tetragonal K2SnBr6 by PET-MAD-S 1.6 (machine-learned potential) → average volume per atom 33.0 A^3/atom